Computed values

Compound; System; Functional; Remark; Result
isolated neutral Mo–Rh diatomic system; lowest state found, impact parameter b = 0, vs. Ecm; scalar-relativistic MP2; "not checked against measurements; less sure, as one determinant describes the pair poorly; far from CCSD(T), as second order isn't enough"; r_min at 1 eV 1.624 angstrom
isolated neutral As–Bi diatomic system; lowest state found, impact parameter b = 0, vs. Ecm; scalar-relativistic CCSD(T); "not checked against measurements; lacks spin-orbit coupling, which matters here"; "r_min at 1 eV 1.918 angstrom; r_min at 3 eV 1.845 angstrom; r_min at 10 eV 1.684 angstrom; r_min at 30 eV 1.468 angstrom; r_min at 100 eV 1.192 angstrom"
isolated neutral Se–Sr diatomic system; lowest state found, impact parameter b = 0, vs. Ecm; scalar-relativistic CCSD(T); not checked against measurements; r_min at 3000 eV 0.4379 angstrom
isolated neutral Ca–Cr diatomic system; lowest state found, impact parameter b = 0, vs. Ecm; scalar-relativistic r2SCAN; not checked against measurements; "r_min at 1000 eV 0.4889 angstrom; r_min at 3000 eV 0.3273 angstrom"
an isolated pair of neutral Be and Sb atoms; lowest electronic state found, head-on collision, by centre-of-mass energy; scalar-relativistic ωB97M-V; not checked against measurements; "r_min at 1 eV 1.777 angstrom; r_min at 3 eV 1.636 angstrom; r_min at 10 eV 1.392 angstrom; r_min at 30 eV 1.102 angstrom; r_min at 100 eV 0.809 angstrom; r_min at 300 eV 0.587 angstrom"
an isolated pair of neutral Cr and Fe atoms; lowest electronic state found, head-on collision, by centre-of-mass energy; scalar-relativistic r2SCAN; not checked against measurements; "r_min at 1 eV 1.616 angstrom; r_min at 3 eV 1.422 angstrom; r_min at 10 eV 1.257 angstrom; r_min at 30 eV 1.092 angstrom; r_min at 100 eV 0.885 angstrom; r_min at 300 eV 0.691 angstrom"
isolated neutral B–Ar diatomic system; lowest state found, impact parameter b = 0, vs. Ecm; scalar-relativistic MP2; not checked against measurements; "r_min at 1000 eV 0.2954 angstrom; r_min at 3000 eV 0.1671 angstrom"
an isolated pair of neutral Br and Ba atoms; lowest electronic state found, head-on collision, by centre-of-mass energy; scalar-relativistic MP2; not checked against measurements; "r_min at 1 eV 2.109 angstrom; r_min at 3 eV 2.026 angstrom; r_min at 10 eV 1.838 angstrom; r_min at 30 eV 1.580 angstrom; r_min at 100 eV 1.249 angstrom; r_min at 300 eV 0.953 angstrom"